Calculated properties

According to r2SCAN+rVV10, the reaction Ru(dmpd)* + H2 → RuH* + Hdmpd on amorphous Ta2O5 with 4.7 OH per nm², carrying the product of O-H* + Ru(dmpd)2 → O-Ru(dmpd)* + Hdmpd (1.27 nm² cell) (remark: one patch of a glass that a learned potential made; the precursor's own reaction is doubtful; the reference surface relaxed to a lower form; the saddle covers only part of the step; the slab has a lower form) has a dTS(H–C) of the bond formed in the reaction of 1.53 Å, a dTS(Ru–H) of the bond formed in the reaction of 1.61 Å, an interatomic H–H distance at the TS for a bond that breaks of 1.88 Å, a smallest of the 5 scissile ruthenium–carbon bond distances at the transition state of 2.15 Å, a longest of the 5 scissile Ru–C bond lengths in the TS geometry of 2.27 Å and a lower bound on the imaginary frequency along the reaction coordinate at the transition state of 590 cm-1.
At the r2SCAN+rVV10 level, the reaction N-H* + Mn(EtCp)2 → N-Mn(EtCp)* + EtCpH (Mn(EtCp)2 = bis(ethylcyclopentadienyl)manganese) on amorphous Si3N4 with 4.3 NH2 and 4.3 NH per nm² (1.16 nm² cell) (remark: one patch of a glass that a learned potential made; the slab has a lower form) shows a dTS(H–C) of the bond formed in the reaction of 1.38 Å, a dTS(Mn–N) of the bond formed in the reaction of 2.07 Å, a dTS(N–H) of the bond cleaved in the reaction of 1.36 Å, a smallest of the 5 scissile manganese–carbon bond distances at the transition state of 3.58 Å, a longest of the 5 scissile Mn–C bond lengths in the TS geometry of 3.88 Å and a lower bound on the imaginary frequency along the reaction coordinate at the transition state of 1042 cm-1.